Computed values

We ran r2SCAN+rVV10 on Bi₂Sr₈Sb₃ in Cmmm and found that its volume is 40 Å³/atom.